DFT results

Task: estimate the r2SCAN result for triclinic Be$_{2}$SnPbPAs$_{3}$ (#1).
Answer: mixing energy relative to Be$_{2}$Sn$_{2}$PAs$_{3}$ and Be$_{2}$Pb$_{2}$PAs$_{3}$ in the C2 structure 1.474 meV atom⁻¹